Simulation summary

## YRhAl4Ge2 in R-3m, neutral Rh-on-Ge antisite, 32-atom cell
rev-vdW-DF2 results
density of states within about 0.4 eV of the Fermi level: 0.317 states/eV per atom

## Ca2Ni2Zn in Immm, neutral Ca-on-Zn antisite, 40-atom cell
GGA-PBEsol results
density of states within about 0.4 eV of the Fermi level: 0.521 states/eV per atom

## MgPt6Bi in No. 123
BEEF-vdW results
density of states within about 0.4 eV of the Fermi level: 0.541 states/eV per atom

## Ga2AlN2As in No. 156
r²SCAN+D4 results
density of states within about 0.4 eV of the Fermi level: 0.104 states/eV per atom

## TiTaAl4 in I-4m2, Ga substituting for Al (next to 8 Al and 4 Ti), 1 in 16
GGA-PBEsol results
density of states within about 0.4 eV of the Fermi level: 0.493 states/eV per atom

## Fe4Rh4Ni5 in P-1, neutral Ni-on-Rh antisite, 26-atom cell
GGA-PBEsol results
density of states within about 0.4 eV of the Fermi level: 1.130 states/eV per atom
spin polarisation near the Fermi level: -20.93 %
net spin moment of the cell: 32.96 μB
largest spin moment on one atom: 2.858 μB

## MoIr2 in No. 62, Pt_Ir center (site 2 of 2), 1/16 substitution
GGA-PBEsol results
density of states within about 0.4 eV of the Fermi level: 0.568 states/eV per atom

## W2NCl8 in No. 2, Br_Cl center (site 4 of 4), 1/24 substitution
HSE results
density of states within about 0.4 eV of the Fermi level: 0.259 states/eV per atom